Computed values

## Hf8CN5 [P1]
r²SCAN results
density of electronic states g(E) within roughly 0.4 eV on either side of the Fermi level: 0.449 states/eV per atom

## ordered Mo$_{0.75}$W$_{0.25}$Te$_2$ [Pm]
rev-vdW-DF2 results
density of electronic states g(E) within roughly 0.4 eV on either side of the Fermi level: 0.329 states/eV per atom